hybrid DFT (HSE06) gives migration of the hydrogen interstitial in rhombohedral perovskite lanthanum aluminate (path: the lowest for long-range travel, charge +1) (remark: an unconfirmed saddle; not checked against measurements) a diffusion barrier of 0.21 eV.

DFT (r2SCAN) predicts that diffusion of the Cu vacancy along the (101)[010] symmetric tilt grain boundary in θ-CuAl2 (remark: not checked against measurements; a lower structure of the clean boundary exists) has a migration energy barrier in the [010] direction of 1.08 eV, a migration energy barrier in the [-101] direction of 1.08 eV, a minimum migration barrier over directions, relative to the bulk value of 0.25 eV and a migration barrier in the easiest direction minus the bulk's, plus the segregation energy of 0.17 eV.

RPBE predicts that the yttrium vacancy (V_{Y}) in yttrium monosilicide in Cmcm (remark: the same calculation in r2SCAN missed its lab check on diffusion in compounds) has a migration barrier along the a axis of 2.04 eV, a diffusion activation energy Q along the a axis, defect formation plus migration, stoichiometric composition at 300 °C of 3.96 eV, an E_m along c of 2.04 eV and a defect formation energy plus migration barrier along the c axis, stoichiometric crystal at 300 °C of 3.96 eV.

DFT (r2SCAN) predicts that the Ca adatom on Al-terminated I4/mmm Al4Ca(101) (ideal cut, lowest-energy termination) (remark: this method missed its lab check on pure metals' adatoms; a lower path may exist; this ideal face wouldn't be stable in equilibrium) has an activation energy for migration along [010] of 1.46 eV.

DFT (r2SCAN) predicts that interstitial Ti in TiSi2 in Cmcm (remark: this method missed its lab check on diffusion in compounds; its lowest form is Ti on Si's site plus Si interstitial; a lower path may exist; uses lower magnetic states in which it wasn't relaxed) has a migration barrier along the a axis of 1.35 eV, a diffusion activation energy Q along the a axis, defect formation plus migration, stoichiometric composition at 300 °C of 7.21 eV, a migration barrier along the a axis relative to the lowest metastable state on the path of 1.30 eV, a migration energy along the b axis of 2.64 eV, a b-axis diffusion activation energy, E_f + E_m, stoichiometric crystal at 300 °C of 8.49 eV and a migration barrier along the b axis relative to the lowest metastable state on the path of 0.68 eV.

PBEsol on r2SCAN geometries predicts that platinum diffusion via vacancies in molybdenum disilicide in I4/mmm (occupying the Si lattice site, associated with a missing Si atom) (remark: not checked against measurements; an upper bound; activation energies built on it missed their lab check) has an E_m in the (001) plane of 0.87 eV, an upper-bound activation energy for migration in three dimensions of 2.85 eV and a peak energy of the highest impurity–vacancy exchange step, measured from the most strongly bound impurity–vacancy pair of 0.30 eV.

DFT (r2SCAN) gives diffusion of the interstitial H in bulk MnP-type NiSi (remark: not checked against measurements) a migration barrier E_m of 0.27 eV.

DFT (r2SCAN) gives the self-adatom on the (331) surface of face-centered cubic copper (ideal bulk termination) (remark: this method missed its lab check) an activation energy for migration along [-110] of 0.34 eV, a sum of the formation and migration energies for diffusion along [-110] of 0.69 eV, a migration energy E_m for motion across [-110] of 0.82 eV and an E_act for diffusion across [-110] (formation energy + hopping barrier) of 1.16 eV.

RPBE on r2SCAN geometries predicts that Fe migration by the vacancy mechanism in Ir in Fm-3m (on Ir's site, paired with a vacancy of Ir) (remark: not checked against measurements) has a 3D migration barrier of 2.24 eV, a peak energy of the highest impurity–vacancy exchange step, measured from the most strongly bound impurity–vacancy pair of 1.27 eV and a vacancy–solute binding energy, positive for attraction of -0.06 eV.

DFT-PBEsol predicts that the Rh atom adsorbed on Si-terminated B20-RhSi(110) (most stable termination, unreconstructed) (remark: the same calculation in r2SCAN missed its lab check on pure metals' adatoms) has an activation energy for migration along [001] of 0.67 eV, a Q_∥ (E_f + E_m) for diffusion parallel to [001], stoichiometric crystal at 300 °C of 1.95 eV and a migration barrier along [001] relative to the lowest metastable state on the path of 0.54 eV.

DFT-PBEsol predicts that migration of the fluorine interstitial in gallium phosphide (path: the lowest for long-range travel, charge -1) (remark: not checked against measurements) has a diffusion barrier of 0.95 eV, a ΔV_m (> 0 if the migration barrier rises under compression) of 0.3 Å3, a ∂E_m/∂ε_biax in the (001) plane, tensile strain positive of -2 meV/%, a minimum strain derivative of the migration barrier over orientations, uniaxial stress along [110] (tensile strain positive) of -33 meV/% and a highest change in migration barrier per unit tensile strain over all orientations, uniaxial stress along [110] of 31 meV/%.

DFT (r2SCAN) gives indium-vacancy-assisted migration of indium-site beryllium in c-indium oxide (path: the lowest for long-range travel, charge -4) (remark: the pair may not be bound; not checked against measurements) a diffusion barrier of 1.99 eV.